Simulation summary

1. Rb2Sr2AsSb (space group P4mm), on the lattice of Rb2Ca2AsSb: M06 calculated electronic band gap 2.49 eV
2. Ca2LaNbO6 (space group R3), at 16 GPa: mBEEF calculated direct band gap 4.476 eV
3. Fe2CoPt6Ni3 (space group C2/m): PBEsol+SOC magnetic moment per atom 1.05 μ_B/atom
4. Pt3Pd (space group I4/mmm): HSE06 calculated electronic band gap 0.00 eV
5. Hf4PtCu (space group P4/mmm): PBEsol B_0 146 GPa
6. Mn5Al3 (space group Im-3m): PBEsol minimum optical phonon frequency ω_min at the Γ point (imaginary modes negative) 72.99 cm-1
7. Na4AuIBrCl (space group P2/m), +0.8% uniaxial strain along [001]: r2SCAN longest Au bond length in the first coordination shell 3.054 angstrom, mean lateral strain ε_lat -0.233 %
8. AlSnCu (space group Ima2): PET-OMat-S (machine-learned potential) volume 18.1 Å³/atom
9. CdHg3ZnTe5 (space group R3m): PET-OMat-S (machine-learned potential) B_0 33 GPa
10. CdHg6S7 (space group R3m): PBEsol c44 13.72 GPa, Poisson's ratio (Voigt–Reuss–Hill average) 0.379, longitudinal sound velocity v_l (polycrystalline) 3.360 km s⁻¹, polycrystalline shear wave velocity 1.482 km s⁻¹, Θ_D (elastic) 169.7 K
11. Sc3AlN4 (space group Pm-3m), at 20 GPa: SOGGA11 volume 9.9 Å³/atom
12. In3Al2As3P2 (space group R3m): r2SCAN hole eff. mass (directional harmonic avg.) 0.188 m_e
13. TaTiMo2Si4 (space group Pm): r2SCAN volume 14.5 Å³/atom
14. RbZnSb (space group P-6m2): HSE06 formation enthalpy -0.46 eV atom⁻¹
15. AgHS (space group Aem2): HSE06+D3(BJ) (remark: doubtful: it relaxed to a cell whose proportions differ from the given one's by over 8%; without LO-TO splitting) maximum zone-center phonon frequency (no LO-TO splitting) 2511 cm-1
16. PdPtCl6 (space group R-3): PET-MAD-S 1.6 (machine-learned potential) c44 13.73 GPa, Poisson's ratio (Voigt–Reuss–Hill average) 0.338, longitudinal sound velocity v_l (polycrystalline) 3.632 km s⁻¹, polycrystalline shear wave velocity 1.795 km s⁻¹, Θ_D (elastic) 216.4 K
17. RbIn2TlSe4 (space group P-6m2): r2SCAN formation enthalpy -0.84 eV atom⁻¹
18. Rb4HICl2 (space group Cmmm): PBEsol Θ_D (elastic) 151.3 K
19. Fe2GaB2 (space group P2/m): PBEsol (remark: doubtful: it relaxed to a cell whose proportions differ from the given one's by over 8%) density of electronic states g(E) within roughly 0.4 eV on either side of the Fermi level 0.505 states/eV per atom, spin polarisation near the Fermi level -12.44 %, largest normal-mode wavenumber at the simulation cell's Brillouin-zone center 910.5 cm-1, largest on-site spin moment 1.242 μ_B
20. PbGe5 (space group P63mc): r2SCAN volume 25.6 Å³/atom
21. Mg2Al2S2Se3 (space group P-3m1), -4.5% uniaxial strain along [1-100]: HSE06+D3 calculated direct band gap 2.378 eV, energy difference ΔE with respect to the unstrained lattice 13.41 meV atom⁻¹, uniaxial stress σ (positive in tension) -4.236 GPa
22. Mg3Rh4Al (space group P4/mmm): PBEsol minimum optical phonon frequency ω_min at the Γ point (imaginary modes negative) 89.82 cm-1, e-ph resistivity at 300 K (I ∥ ab) 4.984 μΩ-cm, phonon-induced electrical resistivity in the c direction at 300 K 6.721 μΩ-cm, dimensionless electron–phonon coupling λ_el-ph 0.196, electronic mean free path ℓ at 300 K 18.78 nm
23. BaSrGe (space group F-43m): LDA (remark: doubtful: the gap is so narrow that the bands may be crossed or inverted) calculated direct band gap 0.020 eV
24. MoCuZn (space group P4mm): HISS+SOC volume 13.6 Å³/atom